DFT results

Formula	Space group	System	Theory	Result
2H-CuCoO2	-	-	r2SCAN+U+rVV10	density 6.60 g/cm3; energy relative to the most stable decomposition products -9 meV per atom
HoCrB4	Pbam, orthorhombic	-	HSE06	density 7.40 g/cm3; energy relative to the most stable decomposition products -136 meV per atom
CuPtTe4	P2/m, monoclinic	-	r2SCAN	density 8.48 g/cm3; energy relative to the most stable decomposition products 37 meV per atom; atomization energy per atom 3.32 eV atom⁻¹; electronic density of states at the Fermi level N(EF) 0.44 per eV per atom
Cu2HgSiSeS3	Cm	-	r2SCAN	density 5.52 g/cm3; energy relative to the most stable decomposition products 30 meV per atom; atomization energy per atom 3.49 eV atom⁻¹
ThWGe2	Pnma, orthorhombic	-	r2SCAN+rVV10	density 11.52 g/cm3; energy relative to the most stable decomposition products 186 meV per atom; atomization energy per atom 6.05 eV atom⁻¹; electronic density of states at the Fermi level N(EF) 0.63 per eV per atom
Pr24Mg7Pd	P4/mmm, tetragonal	without spin polarization	r2SCAN	density 5.93 g/cm3; electronic density of states at the Fermi level N(EF) 1.155 per eV per atom
Ca7HgHf12O32	Cm, monoclinic	-	r2SCAN	density 7.10 g/cm3; energy relative to the most stable decomposition products 75 meV per atom; atomization energy per atom 7.00 eV atom⁻¹
Zr6Ni16Al7	Fm-3m, cubic	-	r2SCAN	density 7.11 g/cm3; energy relative to the most stable decomposition products -11 meV per atom; atomization energy per atom 5.23 eV atom⁻¹; electronic density of states at the Fermi level N(EF) 0.71 per eV per atom
Cu2MgGeTe4	I-42m, tetragonal	-	r2SCAN	density 5.36 g/cm3; energy relative to the most stable decomposition products 28 meV per atom; atomization energy per atom 3.14 eV atom⁻¹
Mg8MnSc15O32	C2/m, monoclinic	-	PBE0	density 3.60 g/cm3; energy relative to the most stable decomposition products 41 meV per atom
columbite CdTa2O6	-	-	r2SCAN+rVV10	density 8.54 g/cm3; energy relative to the most stable decomposition products -15 meV per atom; atomization energy per atom 6.69 eV atom⁻¹
ScMn2Al5	I4/mmm	-	r2SCAN	density 3.89 g/cm3; energy relative to the most stable decomposition products 15 meV per atom; atomization energy per atom 3.95 eV atom⁻¹; electronic density of states at the Fermi level N(EF) 0.35 per eV per atom
CuSb2As	P4mm, tetragonal	-	r2SCAN	density 7.15 g/cm3; energy relative to the most stable decomposition products 188 meV per atom; atomization energy per atom 2.78 eV atom⁻¹; electronic density of states at the Fermi level N(EF) 0.40 per eV per atom
C15b Laves phase MgCu4Sn	-	-	r2SCAN	density 7.74 g/cm3; energy relative to the most stable decomposition products -26 meV per atom; atomization energy per atom 3.54 eV atom⁻¹; electronic density of states at the Fermi level N(EF) 0.14 per eV per atom
Ba2Ti3Nb4O18	P21/c, monoclinic	-	r2SCAN+U	density 5.20 g/cm3; energy relative to the most stable decomposition products -2 meV per atom
η-Ti4Fe2O	-	-	HSE06	density 5.69 g/cm3; energy relative to the most stable decomposition products 51 meV per atom